Relaxed structures from a DFT study of interstitial O near the interface of amorphous SiO2 on amorphous InGaZnO4

They can include metastable forms and reference structures, such as a clean host or a free molecule. Learned potentials proposed many of the starting structures, and made any amorphous part.

A periodic cell (Ga20In20O151Si35Zn20), relaxed in r2SCAN:
246
Lattice="11 0 0 0 11 0 0 0 26.3236" pbc="T T T"
O 4.762 10.303 0.041
Si 9.328 10.081 0.09
O 7.637 9.987 0.176
O 9.804 0.552 0.393
O 6.758 1.902 0.463
O 1.551 7.493 0.502
Zn 8.87 2.137 0.6
O 4.658 3.747 0.574
Zn 0.468 5.796 0.56
Ga 6.284 0.165 0.725
O 2.136 2.537 0.701
O 2.105 10.459 0.789
In 5.42 5.8 0.929
O 9.568 6.034 0.978
O 6.691 7.447 1.129
O 10.009 9.045 1.16
In 8.666 7.567 1.928
Ga 0.89 8.742 1.896
Zn 2.979 3.916 1.955
O 9.036 3.264 2.141
In 1.852 1.039 2.163
O 1.058 4.779 2.192
O 6.004 10.829 2.479
O 4.268 5.451 2.651
Zn 4.549 9.447 2.666
Ga 10.664 3.676 2.843
O 2.64 8.507 2.823
O 5.968 2.914 3.149
O 10.895 7.512 3.082
O 0.679 10.301 3.117
O 0.43 2.079 3.32
O 3.455 10.977 3.315
O 3.122 2.555 3.377
Zn 7.82 2.56 3.426
O 8.137 8.623 3.645
Zn 3.637 7.048 3.705
Ga 5.526 4.577 3.781
Zn 7.358 10.354 3.842
O 6.979 5.715 3.851
Zn 0.763 5.956 3.92
In 4.966 1.286 3.981
Ga 2.185 9.909 4.145
O 8.507 0.905 4.196
O 5.088 8.299 4.195
O 10.272 4.619 4.44
In 10.585 0.677 4.639
Zn 6.783 7.496 4.813
In 9.922 8.248 4.793
O 2.382 6.267 4.93
Ga 2.45 2.283 5.093
O 6.118 10.988 5.246
In 8.345 5.029 5.34
O 1.674 0.622 5.399
O 4.717 4.686 5.42
O 7.227 3.262 5.569
O 2.641 9.109 5.694
O 8.535 7.042 5.831
O 10.492 9.923 5.762
O 4.131 1.934 5.876
Zn 4.96 9.433 5.911
O 1.702 3.72 5.951
O 0.181 7.071 6.089
Ga 3.051 5.008 6.239
In 7.846 1.32 6.306
O 10.032 1.929 6.293
Zn 10.794 3.728 6.276
Ga 1.903 7.608 6.476
Ga 5.54 3.639 6.754
O 6.117 8.03 6.838
O 9.396 4.856 7.255
In 1.955 10.587 7.269
O 3.136 6.512 7.39
Ga 9.992 6.691 7.488
O 4.186 10.259 7.539
O 8.038 10.569 7.452
Ga 4.412 1.087 7.614
O 6.05 1.95 7.551
Zn 9.926 9.956 7.627
O 3.806 3.98 7.729
O 6.464 5.033 7.681
Ga 7.461 8.825 7.821
Zn 5.197 6.651 7.993
O 1.552 8.676 8.127
O 9.186 8.192 8.229
O 2.701 1.382 8.339
Zn 10.342 1.786 8.308
O 8.435 2.348 8.423
O 0.248 0.074 8.464
Ga 7.874 4.157 8.561
Ga 2.468 3.19 8.709
O 0.591 3.338 8.738
O 0.362 6.202 8.74
Ga 6.776 1.513 9.28
In 2.252 7.04 9.395
O 4.347 7.707 9.478
O 6.825 9.011 9.547
O 5.034 0.784 9.633
Ga 10.748 4.736 9.642
In 4.812 9.694 9.694
O 8.89 5.026 9.861
Zn 0.843 9.665 9.902
O 6.604 3.332 9.969
O 3.212 3.186 10.448
O 3.435 5.67 10.571
O 2.835 10.163 10.591
O 7.671 0.639 10.651
Zn 4.993 4.258 10.731
In 3.122 1.186 10.818
O 10.215 10.215 10.844
In 8.265 9.562 10.902
O 6.141 6.013 10.951
O 1.302 8.108 11.018
O 0.424 4.968 11.329
Ga 7.93 5.87 11.27
Ga 4.61 7.009 11.316
O 9.875 2.443 11.354
In 7.86 2.554 11.536
Ga 10.543 0.779 11.727
O 8.917 7.359 11.701
Zn 2.341 4.644 11.819
O 1.278 1.276 11.885
O 4.981 8.874 11.919
In 0.173 6.96 12.304
O 6.007 2.325 12.492
O 8.094 4.46 12.495
Zn 10.431 3.87 12.634
In 2.828 9.326 12.594
O 3.28 7.267 12.784
O 3.719 0.858 12.89
O 7.618 9.62 12.92
O 2.176 6.346 13.036
O 4.814 4.727 13.057
O 9.934 0.11 13.44
O 2.489 3.53 13.448
Si 5.093 1.452 13.514
Zn 8.553 7.987 13.573
Ga 5.81 9.271 13.568
O 10.345 5.572 13.689
O 10.471 8.445 13.702
Zn 7.941 0.303 13.883
In 1.741 1.582 13.928
In 6.663 3.951 13.942
O 1.393 10.285 13.856
O 5.971 0.207 14.05
O 10.832 2.655 14.136
O 8.155 2.225 14.231
Si 3.83 4.068 14.168
Si 10.839 9.937 14.173
O 6.66 7.72 14.352
O 4.115 9.293 14.5
O 4.732 2.668 14.61
Si 9.524 2.602 15.078
Si 9.866 5.538 15.215
O 8.715 6.702 15.402
O 3.578 5.022 15.452
O 6.507 5.216 15.479
O 9.192 4.108 15.597
Si 7.052 6.7 15.572
O 10.409 10.069 15.741
O 2.242 1.761 15.891
Si 4.049 9.522 16.109
O 0.124 5.745 16.174
O 9.753 1.574 16.303
O 7.933 10.736 16.446
O 5.398 10.327 16.49
O 2.737 10.299 16.621
Si 9.527 0.017 16.699
O 6.661 7.328 17.002
O 4.152 8.162 16.963
Si 3.657 4.876 17.063
Si 2.488 0.824 17.155
Si 6.564 0.025 17.308
O 4.421 3.496 17.266
O 6.293 1.615 17.447
O 2.142 4.889 17.657
Si 0.642 5.49 17.665
Si 5.26 7.355 17.821
O 4.555 5.914 17.935
O 3.775 1.186 18.108
Si 4.962 2.279 18.119
O 1.23 0.882 18.171
O 9.896 10.736 18.234
O 0.618 6.972 18.318
O 10.632 4.519 18.493
O 6.652 10.416 18.802
Si 10.928 0.676 19.075
O 10.103 2.045 19.318
O 5.708 7.994 19.256
O 5.38 2.832 19.588
O 2.651 8.104 19.591
Si 1.22 7.362 19.743
Si 10.361 3.563 19.772
Si 5.934 9.485 19.904
O 4.421 9.917 20.321
O 3.142 3.91 20.433
O 0.329 0.001 20.476
O 0.228 8.364 20.533
O 1.446 6.005 20.575
O 0.665 3.515 20.71
Si 4.71 3.731 20.743
O 9.115 4.093 20.687
O 5.284 5.248 20.885
Si 3.392 8.798 20.86
Si 1.822 4.538 21.101
O 6.766 9.617 21.274
Si 0.67 9.698 21.355
O 4.098 7.602 21.715
O 2.249 9.562 21.715
O 4.908 2.96 22.145
Si 5.058 6.344 22.061
Si 8.818 3.933 22.273
O 6.527 6.91 22.373
O 7.517 3.016 22.52
O 1.98 4.692 22.692
O 10.882 9.784 22.741
O 6.112 0.769 22.816
O 8.943 8 22.835
Si 6.791 10.297 22.765
Si 6.118 2.362 23.027
O 10.152 3.378 22.991
O 8.562 5.376 23.022
O 8.373 10.565 23.06
Si 7.882 6.853 23.212
O 4.425 5.552 23.352
Si 9.47 9.438 23.403
O 6.126 9.324 23.845
Si 2.965 5.055 23.905
O 5.816 2.776 24.563
Si 10.581 3.424 24.56
O 2.394 6.347 24.716
O 0.766 2.348 24.775
O 3.008 3.696 24.795
O 7.59 6.903 24.814
O 9.695 9.394 24.991
O 3.013 0.931 25.112
O 10.918 4.918 25.147
O 2.845 9.088 25.067
O 9.153 3.154 25.322
Si 2.262 2.374 25.413
In 8.718 5.252 25.636
Si 2.765 7.58 25.709
In 6.215 8.44 25.653
Si 3.161 10.482 25.884
Si 5.967 3.194 26.118
O 4.317 7.291 26.202
O 6.882 4.547 26.294

A periodic cell (Ga20In20O151Si35Zn20, charge +1, net moment 1 μB), relaxed in r2SCAN:
246
Lattice="11 0 0 0 11 0 0 0 26.3236" pbc="T T T"
Si 9.33 10.097 0.088
O 4.739 10.301 0.096
O 7.636 9.989 0.157
O 9.786 0.567 0.414
O 6.733 1.909 0.38
O 1.553 7.491 0.506
Zn 8.849 2.157 0.573
O 4.658 3.771 0.564
Zn 0.466 5.79 0.551
Ga 6.293 0.177 0.696
O 2.18 2.521 0.722
O 2.075 10.442 0.795
In 5.422 5.821 0.881
O 9.56 6.031 0.972
O 6.656 7.495 1.153
O 10.011 9.067 1.175
In 8.663 7.579 1.889
Ga 0.925 8.757 1.868
Zn 3.017 3.896 1.955
In 1.912 1.026 2.18
O 9.072 3.201 2.169
O 1.071 4.738 2.169
O 6.095 10.81 2.467
O 4.33 5.435 2.646
Zn 4.651 9.4 2.617
Ga 10.702 3.614 2.849
O 2.738 8.494 2.779
O 6.042 2.86 3.132
O 10.958 7.523 3.073
O 0.77 10.271 3.147
O 3.542 10.957 3.282
O 0.512 2.049 3.357
Zn 7.914 2.448 3.471
O 3.204 2.57 3.451
Ga 5.574 4.53 3.726
Zn 3.701 7.04 3.666
O 8.177 8.523 3.683
Zn 0.772 5.929 3.835
Zn 7.433 10.275 3.817
In 5.068 1.221 3.949
O 7.038 5.619 3.959
Ga 2.305 9.848 4.117
O 8.635 0.756 4.215
O 5.162 8.261 4.213
O 10.345 4.548 4.473
In 10.717 0.585 4.646
O 2.418 6.185 4.82
Zn 6.843 7.408 4.843
In 9.971 8.183 4.806
Ga 2.617 2.235 5.175
O 6.196 10.914 5.24
O 1.843 0.579 5.409
O 7.416 2.995 5.435
O 4.804 4.564 5.426
In 8.372 4.923 5.462
O 2.705 9.03 5.678
O 10.617 9.831 5.804
O 4.35 1.957 5.95
O 8.613 6.958 5.899
Zn 5.06 9.386 5.921
Ga 3.133 5.034 6.091
O 0.228 6.978 6.08
O 1.913 3.599 6.246
Zn 10.91 3.649 6.218
In 8.022 1.112 6.337
O 10.207 1.835 6.296
Ga 5.803 3.31 6.475
Ga 1.9 7.579 6.481
O 6.177 7.938 6.902
O 9.554 4.719 7.281
O 3.12 6.442 7.324
In 2.051 10.505 7.254
O 6.78 4.638 7.408
Ga 10.027 6.594 7.48
O 8.159 10.404 7.51
O 6.215 1.76 7.602
O 4.253 10.156 7.576
Ga 4.566 0.959 7.745
Zn 10.06 9.781 7.685
O 3.903 4.018 7.858
Ga 7.517 8.706 7.941
Zn 5.024 6.797 7.962
O 1.582 8.61 8.121
O 2.8 1.34 8.231
Zn 10.46 1.649 8.312
O 9.244 8.066 8.316
O 8.584 2.114 8.405
O 0.38 10.97 8.473
Ga 8.027 3.92 8.586
Ga 2.381 3.042 8.667
O 4.681 4.813 8.675
O 0.405 6.123 8.743
O 0.58 3.236 8.886
Ga 6.961 1.365 9.371
In 2.183 7.058 9.447
O 4.286 7.665 9.541
O 5.086 0.71 9.699
Ga 10.736 4.709 9.678
O 6.851 8.992 9.653
In 4.805 9.618 9.839
O 8.899 4.975 9.868
O 6.837 3.168 9.951
Zn 0.926 9.753 10.046
O 3.256 3.116 10.359
Zn 5.162 3.934 10.563
O 6.106 5.79 10.748
O 3.186 5.757 10.75
O 2.852 10.156 10.76
O 7.674 0.601 10.88
O 10.276 10.368 10.851
In 3.148 1.153 11.026
In 8.366 9.549 10.983
O 1.299 8.106 11.13
Ga 7.878 5.784 11.263
O 9.739 2.535 11.412
O 0.42 5.008 11.366
Ga 4.665 6.742 11.358
Zn 2.247 4.303 11.583
O 8.858 7.292 11.695
Ga 10.55 0.926 11.826
O 1.255 1.639 11.938
In 7.73 2.529 11.878
O 4.744 8.529 12.047
O 5.605 2.598 12.237
In 0.126 6.94 12.399
Zn 10.381 3.912 12.638
O 7.718 4.544 12.646
In 2.667 8.958 12.763
O 7.565 9.488 12.924
O 3.556 1.199 13.1
O 4.522 5.708 13.13
O 9.897 0.1 13.412
O 2.157 6.904 13.429
Si 5.077 1.618 13.497
O 2.375 4.204 13.508
Ga 5.736 9.228 13.542
O 5.897 0.212 13.555
Zn 8.476 7.876 13.611
O 10.186 5.571 13.693
O 10.363 8.44 13.687
O 1.339 10.21 13.754
Zn 7.88 0.184 13.868
In 6.021 4.324 13.945
Si 3.069 5.642 13.943
In 1.819 2.092 13.998
O 8.163 2.094 14.063
O 10.784 2.735 14.133
Si 10.804 9.931 14.142
O 6.581 7.755 14.433
O 4.059 9.257 14.505
O 5.185 2.611 14.733
Si 9.418 2.584 15.005
Si 9.724 5.497 15.24
O 3.375 5.687 15.526
O 8.625 6.702 15.464
O 9.037 4.067 15.553
O 6.344 5.341 15.628
Si 6.97 6.785 15.688
O 10.347 10.068 15.707
O 2.096 2.071 15.966
Si 4.033 9.731 16.078
O 9.709 1.589 16.239
O 0.018 5.71 16.16
O 5.374 10.624 16.235
O 7.878 10.805 16.434
O 2.724 10.566 16.485
Si 9.487 0.043 16.663
Si 3.566 5.142 17.044
Si 2.446 1.047 17.132
O 4.382 3.769 17.061
O 6.624 7.479 17.095
O 4.192 8.506 17.105
Si 6.488 0.211 17.23
O 6.293 1.809 17.381
O 2.072 4.954 17.664
Si 0.565 5.538 17.661
Si 4.948 2.555 17.938
Si 5.217 7.546 17.907
O 3.769 1.447 18.001
O 4.424 6.149 17.988
O 1.233 0.967 18.195
O 9.891 10.789 18.193
O 0.568 7.03 18.296
O 10.56 4.581 18.5
O 6.435 10.546 18.705
Si 10.9 0.74 19.05
O 10.052 2.097 19.294
O 5.356 3.116 19.408
O 5.683 8.112 19.358
O 2.601 8.145 19.622
Si 1.156 7.414 19.737
Si 10.325 3.607 19.768
Si 5.846 9.644 19.909
O 3.116 4.024 20.412
O 4.328 10.016 20.359
O 0.28 0.064 20.455
O 0.161 8.427 20.51
O 1.348 6.057 20.583
O 0.647 3.543 20.681
Si 4.697 3.876 20.657
O 9.101 4.151 20.705
O 5.246 5.392 20.857
Si 3.326 8.865 20.889
Si 1.777 4.593 21.085
O 6.727 9.807 21.247
Si 0.602 9.759 21.335
O 2.169 9.614 21.733
O 4.048 7.696 21.77
O 4.956 3.035 22.013
Si 5.013 6.433 22.071
Si 8.821 3.977 22.286
O 6.487 6.974 22.414
O 7.536 3.044 22.534
O 1.94 4.713 22.683
O 10.807 9.865 22.716
O 8.903 8.05 22.841
Si 6.734 10.382 22.782
O 6.057 0.85 22.868
Si 6.098 2.448 22.984
O 10.162 3.424 22.996
O 8.541 5.415 23.056
O 8.309 10.612 23.131
Si 7.854 6.897 23.223
O 4.388 5.582 23.335
Si 9.427 9.489 23.412
O 6.049 9.386 23.835
Si 2.937 5.065 23.887
O 5.763 2.907 24.506
Si 10.583 3.438 24.564
O 2.369 6.347 24.721
O 0.753 2.353 24.817
O 2.985 3.705 24.787
O 7.575 6.947 24.833
O 9.709 9.413 24.994
O 3.006 0.929 25.129
O 2.835 9.094 25.069
O 10.92 4.932 25.152
O 9.146 3.176 25.314
Si 2.262 2.378 25.422
In 8.72 5.276 25.601
In 6.196 8.469 25.628
Si 2.756 7.582 25.696
Si 3.146 10.479 25.893
Si 5.955 3.228 26.075
O 4.312 7.3 26.179
O 6.894 4.562 26.297

A periodic cell (Ga20In20O151Si35Zn20, charge +1, net moment 1 μB), relaxed in r2SCAN:
246
Lattice="11 0 0 0 11 0 0 0 26.3236" pbc="T T T"
Si 9.338 10.093 0.074
O 4.741 10.291 0.104
O 7.643 9.989 0.155
O 9.802 0.557 0.421
O 6.754 1.906 0.46
Zn 0.481 5.796 0.534
O 1.566 7.486 0.498
Zn 8.863 2.143 0.61
O 4.66 3.757 0.582
Ga 6.295 0.166 0.716
O 2.145 2.526 0.707
O 2.071 10.432 0.797
In 5.436 5.809 0.913
O 9.582 6.031 0.976
O 6.7 7.462 1.135
O 10.024 9.048 1.138
Zn 3.016 3.912 1.935
In 8.685 7.575 1.914
Ga 0.913 8.771 1.856
In 1.87 1.04 2.164
O 9.066 3.262 2.155
O 1.091 4.784 2.176
O 6.043 10.843 2.482
Zn 4.581 9.454 2.615
O 4.303 5.466 2.652
Ga 10.695 3.688 2.834
O 2.671 8.511 2.803
O 10.931 7.543 3.076
O 0.702 10.308 3.136
O 6.004 2.93 3.153
O 0.485 2.107 3.347
O 3.486 10.981 3.304
O 3.169 2.564 3.377
Zn 7.856 2.579 3.451
O 8.17 8.621 3.649
Zn 3.669 7.057 3.688
Ga 5.565 4.597 3.768
Zn 7.403 10.364 3.823
O 7.021 5.732 3.869
Zn 0.814 5.981 3.854
In 5.005 1.292 3.965
Ga 2.23 9.889 4.119
O 8.546 0.909 4.204
O 5.113 8.32 4.18
O 10.308 4.657 4.425
In 10.626 0.678 4.628
Zn 6.821 7.516 4.792
In 9.962 8.26 4.792
O 2.407 6.273 4.921
Ga 2.484 2.286 5.079
O 6.167 0.001 5.247
O 1.713 0.629 5.404
O 4.771 4.713 5.421
In 8.376 5.05 5.362
O 7.286 3.256 5.554
O 2.642 9.113 5.695
O 10.425 9.957 5.79
O 4.173 1.947 5.88
O 8.583 7.059 5.869
Zn 5.007 9.45 5.868
O 1.755 3.703 5.992
O 0.208 7.116 6.125
Zn 10.831 3.759 6.2
Ga 3.09 5.008 6.213
In 7.906 1.312 6.299
O 10.098 1.952 6.272
Ga 1.937 7.603 6.475
Ga 5.606 3.625 6.723
O 6.153 8.048 6.819
In 1.986 10.602 7.248
O 9.465 4.857 7.262
O 3.131 6.487 7.397
O 6.114 1.952 7.55
Ga 9.999 6.716 7.493
O 4.212 10.271 7.503
Ga 4.481 1.097 7.602
O 6.559 5.009 7.641
O 7.999 10.619 7.589
O 3.891 4.015 7.723
Zn 9.916 10.003 7.663
Zn 5.26 6.577 7.867
Ga 7.468 8.828 7.853
O 1.634 8.701 8.168
Zn 10.445 1.837 8.265
O 9.197 8.221 8.274
O 0.3 0.097 8.447
O 2.786 1.397 8.399
O 8.52 2.315 8.388
Ga 7.939 4.112 8.56
Ga 2.566 3.222 8.684
O 0.703 3.353 8.81
O 0.374 6.252 8.782
Ga 6.9 1.437 9.249
In 2.268 7.058 9.413
O 4.432 7.625 9.364
O 5.119 0.741 9.622
O 6.803 8.959 9.592
In 4.785 9.662 9.574
Ga 10.818 4.75 9.653
O 8.965 4.992 9.859
Zn 0.9 9.671 9.879
O 6.731 3.253 9.961
O 3.361 3.257 10.447
O 2.904 10.132 10.594
O 7.754 0.605 10.684
In 3.17 1.181 10.755
O 6.21 5.831 10.848
O 10.268 10.204 10.808
In 8.315 9.533 10.874
Zn 5.203 4.005 11.033
O 3.256 5.985 10.969
Ga 4.816 6.952 11.102
O 1.337 8.125 11.081
Ga 7.993 5.799 11.244
O 9.923 2.488 11.31
O 0.5 5.025 11.362
Ga 10.577 0.805 11.647
In 7.915 2.502 11.583
Zn 2.367 4.474 11.72
O 8.902 7.33 11.685
O 1.308 1.36 11.787
O 4.804 8.582 12.009
In 0.082 7.012 12.289
O 5.952 2.375 12.392
O 8.111 4.44 12.512
Zn 10.463 3.894 12.623
In 2.728 9.186 12.588
O 3.69 0.944 12.85
O 7.512 9.539 12.843
O 4.883 4.76 13.07
O 9.865 0.143 13.34
O 2.519 3.611 13.438
Si 5.085 1.48 13.453
O 1.989 7.343 13.514
Zn 8.478 7.963 13.577
O 10.353 8.509 13.643
Ga 5.741 9.202 13.557
O 10.357 5.596 13.681
Zn 7.897 0.224 13.798
O 1.318 10.352 13.759
O 5.94 0.202 13.928
In 1.756 1.592 13.865
In 6.742 3.943 14.026
O 8.132 2.172 14.117
O 10.829 2.647 14.104
Si 10.774 9.989 14.105
Si 3.884 4.088 14.172
O 6.612 7.698 14.376
O 4.061 9.263 14.453
O 4.787 2.687 14.582
O 1.895 7.387 14.834
Si 9.489 2.57 14.998
Si 9.819 5.516 15.19
O 9.069 4.084 15.44
O 3.592 5.046 15.435
O 8.676 6.685 15.381
O 6.458 5.217 15.529
Si 7.017 6.696 15.607
O 10.353 10.121 15.67
O 2.286 1.782 15.813
Si 3.991 9.514 16.073
O 0.027 5.607 16.205
O 9.667 1.592 16.26
O 5.343 10.354 16.387
O 7.878 10.721 16.413
O 2.685 10.308 16.566
Si 9.466 0.028 16.663
O 6.642 7.34 17.028
O 4.144 8.187 16.966
Si 2.46 0.842 17.093
Si 3.638 4.877 17.055
O 4.413 3.5 17.237
Si 6.499 0.011 17.265
O 6.253 1.604 17.419
O 2.119 4.855 17.622
Si 0.61 5.432 17.678
Si 5.228 7.362 17.837
O 4.518 5.923 17.928
O 1.166 0.934 18.056
O 3.731 1.19 18.07
Si 4.928 2.275 18.099
O 9.863 10.736 18.185
O 0.593 6.928 18.294
O 10.628 4.463 18.531
O 6.557 10.384 18.751
Si 10.916 0.662 19.02
O 10.076 2.004 19.34
O 5.67 7.974 19.279
O 5.344 2.817 19.57
O 2.619 8.045 19.595
Si 1.176 7.32 19.732
Si 10.35 3.514 19.81
Si 5.878 9.479 19.901
O 4.362 9.89 20.32
O 3.125 3.921 20.416
O 0.393 10.953 20.376
O 0.183 8.331 20.508
O 1.37 5.959 20.567
O 0.659 3.454 20.743
Si 4.69 3.723 20.732
O 9.103 4.062 20.709
O 5.285 5.231 20.878
Si 3.355 8.749 20.864
Si 1.798 4.51 21.106
O 6.724 9.639 21.258
Si 0.645 9.669 21.312
O 4.083 7.569 21.719
O 2.206 9.495 21.724
O 4.883 2.954 22.135
Si 5.058 6.323 22.06
Si 8.802 3.917 22.294
O 6.523 6.899 22.373
O 7.492 3.014 22.543
O 1.982 4.681 22.692
O 10.824 9.829 22.67
O 6.069 0.769 22.82
O 8.931 8.004 22.836
Si 6.744 10.298 22.761
Si 6.087 2.36 23.029
O 10.136 3.356 23.007
O 8.562 5.369 23.038
O 8.322 10.562 23.068
Si 7.879 6.848 23.21
O 4.433 5.527 23.355
Si 9.446 9.456 23.382
O 6.074 9.324 23.84
Si 2.971 5.036 23.903
O 5.782 2.772 24.567
Si 10.578 3.41 24.57
O 2.404 6.328 24.719
O 0.76 2.332 24.791
O 3.006 3.679 24.798
O 7.591 6.906 24.815
O 9.716 9.433 24.966
O 3.008 0.912 25.133
O 10.923 4.909 25.143
O 2.85 9.079 25.07
O 9.152 3.155 25.339
Si 2.259 2.359 25.417
In 8.724 5.254 25.63
In 6.224 8.436 25.641
Si 2.777 7.567 25.701
Si 3.15 10.464 25.9
Si 5.962 3.197 26.114
O 4.33 7.288 26.194
O 6.883 4.546 26.284

A periodic cell (Ga20In20O151Si35Zn20, charge +2), relaxed in r2SCAN:
246
Lattice="11 0 0 0 11 0 0 0 26.3236" pbc="T T T"
Si 9.334 10.104 0.081
O 4.725 10.298 0.127
O 7.639 9.999 0.173
O 9.806 0.564 0.436
O 6.75 1.917 0.466
Zn 0.483 5.81 0.514
O 1.568 7.497 0.505
Zn 8.87 2.152 0.572
O 4.656 3.766 0.583
Ga 6.285 0.176 0.718
O 2.131 2.538 0.711
O 2.059 10.431 0.816
In 5.425 5.818 0.904
O 9.587 6.047 0.974
O 6.686 7.473 1.136
O 10.023 9.059 1.146
Ga 0.908 8.79 1.848
Zn 3.024 3.916 1.928
In 8.671 7.584 1.9
O 9.093 3.295 2.107
In 1.869 1.053 2.167
O 1.105 4.808 2.169
O 6.03 10.863 2.491
Zn 4.572 9.471 2.615
O 4.305 5.486 2.661
Ga 10.708 3.711 2.819
O 2.671 8.522 2.816
O 10.937 7.572 3.093
O 5.998 2.955 3.166
O 0.687 10.318 3.161
O 3.478 10.992 3.336
O 0.498 2.135 3.358
O 3.171 2.573 3.381
Zn 7.853 2.617 3.363
O 8.152 8.627 3.638
Zn 3.666 7.067 3.694
Ga 5.569 4.625 3.777
Zn 0.828 6.005 3.82
Zn 7.431 10.391 3.791
O 7.028 5.755 3.881
In 5.007 1.307 3.97
O 8.533 0.971 4.149
Ga 2.222 9.889 4.124
O 5.1 8.343 4.211
O 10.319 4.686 4.414
In 10.605 0.705 4.607
Zn 6.82 7.535 4.787
In 9.945 8.294 4.787
O 2.393 6.293 4.945
Ga 2.466 2.28 5.073
O 6.216 0.026 5.254
O 1.663 0.638 5.429
O 4.774 4.736 5.433
In 8.394 5.069 5.366
O 7.284 3.303 5.57
O 2.572 9.134 5.724
O 10.127 10.049 5.785
O 4.148 1.926 5.881
O 8.579 7.077 5.888
Zn 5.044 9.484 5.865
O 1.764 3.701 6.013
In 7.897 1.336 6.244
Zn 10.835 3.791 6.179
Ga 3.092 5.012 6.219
O 0.184 7.217 6.169
O 10.078 1.989 6.251
Ga 1.934 7.597 6.479
Ga 5.633 3.657 6.726
O 6.149 8.085 6.863
O 9.502 4.894 7.284
In 2.002 10.626 7.266
O 3.087 6.481 7.434
O 6.13 1.983 7.528
Ga 9.953 6.775 7.495
O 4.214 10.284 7.483
Ga 4.507 1.115 7.605
O 3.91 4.032 7.729
O 6.563 5.034 7.672
Zn 9.857 10.08 7.693
O 7.864 10.751 7.774
Zn 5.277 6.581 7.893
Ga 7.43 8.882 7.914
Zn 10.467 1.877 8.229
O 1.659 8.739 8.242
O 9.166 8.301 8.285
O 0.291 0.123 8.443
O 2.804 1.409 8.424
O 8.556 2.327 8.397
Ga 7.904 4.085 8.589
Ga 2.572 3.24 8.663
O 0.717 3.391 8.791
O 0.313 6.357 8.86
Ga 7.012 1.277 9.144
In 2.259 7.074 9.442
O 4.417 7.595 9.396
In 4.775 9.648 9.539
O 5.162 0.715 9.586
Ga 10.787 4.774 9.597
O 6.775 8.909 9.658
O 6.731 3.191 9.942
O 8.941 4.987 9.865
Zn 0.9 9.672 9.877
O 3.361 3.278 10.447
O 2.917 10.137 10.564
O 7.777 0.546 10.695
In 3.189 1.189 10.721
O 10.275 10.151 10.806
O 6.174 5.798 10.865
In 8.305 9.495 10.92
Zn 5.227 3.944 11.011
O 3.184 6.062 11.094
Ga 4.807 6.946 11.139
O 1.366 8.176 11.214
O 9.921 2.441 11.304
O 0.475 5.008 11.327
Ga 7.957 5.758 11.252
In 7.904 2.452 11.535
Ga 10.576 0.764 11.643
Zn 2.339 4.452 11.71
O 8.863 7.302 11.695
O 1.321 1.289 11.786
O 4.797 8.578 12.042
In 10.986 6.98 12.174
O 5.963 2.329 12.403
O 8.123 4.392 12.506
Zn 10.426 3.871 12.591
In 2.779 9.298 12.574
O 3.695 0.873 12.825
O 7.548 9.495 12.913
O 4.894 4.71 13.07
O 9.886 0.083 13.336
Si 5.083 1.424 13.445
O 2.52 3.585 13.429
O 2.154 7.109 13.475
Zn 8.501 7.926 13.63
Ga 5.749 9.164 13.592
O 10.393 5.582 13.659
O 10.423 8.432 13.653
O 1.344 10.297 13.797
O 5.939 0.151 13.925
Zn 7.91 0.193 13.865
In 1.746 1.572 13.861
In 6.755 3.879 14.018
O 8.147 2.139 14.147
O 10.836 2.623 14.067
Si 10.789 9.934 14.108
Si 3.895 4.033 14.161
O 6.566 7.626 14.369
O 4.038 9.226 14.476
O 4.766 2.626 14.575
O 2.182 6.882 14.688
Si 9.52 2.545 14.997
Si 9.84 5.505 15.166
O 8.659 6.65 15.327
O 9.127 4.065 15.445
O 3.607 5.029 15.416
O 6.472 5.142 15.531
Si 6.998 6.635 15.597
O 10.339 10.058 15.665
O 2.275 1.752 15.806
Si 4.009 9.512 16.098
O 9.732 1.556 16.242
O 0.033 5.692 16.188
O 5.362 10.352 16.379
O 7.889 10.738 16.393
O 2.693 10.29 16.583
Si 9.486 0.003 16.661
O 6.651 7.285 17.02
O 4.167 8.178 16.974
Si 2.458 0.829 17.101
Si 3.633 4.871 17.057
O 4.392 3.485 17.212
Si 6.513 0.016 17.266
O 6.254 1.606 17.416
O 2.105 4.876 17.584
Si 0.599 5.462 17.672
Si 5.247 7.343 17.847
O 4.518 5.91 17.925
O 1.169 0.919 18.065
O 3.736 1.183 18.064
Si 4.926 2.276 18.096
O 9.87 10.723 18.185
O 0.596 6.95 18.298
O 10.615 4.478 18.497
O 6.58 10.375 18.74
Si 10.909 0.667 19.025
O 10.069 2.018 19.305
O 5.7 7.966 19.276
O 5.338 2.843 19.554
O 2.624 8.051 19.594
Si 1.178 7.335 19.741
Si 10.343 3.527 19.785
Si 5.896 9.476 19.898
O 4.376 9.891 20.291
O 3.123 3.936 20.41
O 0.367 10.976 20.394
O 0.191 8.351 20.514
O 1.364 5.967 20.564
O 0.658 3.463 20.708
Si 4.688 3.742 20.729
O 9.101 4.075 20.688
O 5.28 5.251 20.874
Si 3.36 8.768 20.857
Si 1.791 4.516 21.101
O 6.73 9.648 21.259
Si 0.648 9.689 21.322
O 4.085 7.59 21.718
O 2.217 9.53 21.708
O 4.888 2.966 22.126
Si 5.052 6.338 22.061
Si 8.804 3.934 22.276
O 6.516 6.913 22.383
O 7.496 3.03 22.531
O 1.968 4.679 22.689
O 10.839 9.83 22.689
O 6.077 0.784 22.813
O 8.929 8.018 22.837
Si 6.754 10.315 22.76
Si 6.093 2.376 23.022
O 10.145 3.376 22.984
O 8.564 5.384 23.02
O 8.333 10.578 23.062
Si 7.88 6.859 23.207
O 4.417 5.538 23.348
Si 9.45 9.466 23.386
O 6.081 9.348 23.846
Si 2.958 5.043 23.899
Si 10.573 3.422 24.549
O 5.788 2.787 24.562
O 2.39 6.335 24.719
O 0.749 2.341 24.788
O 2.996 3.687 24.799
O 7.594 6.911 24.815
O 9.704 9.442 24.974
O 2.994 0.918 25.15
O 10.915 4.916 25.138
O 2.839 9.091 25.076
O 9.138 3.165 25.305
Si 2.247 2.369 25.418
In 8.723 5.261 25.629
In 6.226 8.442 25.634
Si 2.772 7.575 25.697
Si 3.138 10.47 25.911
Si 5.96 3.207 26.112
O 4.327 7.296 26.183
O 6.883 4.555 26.294
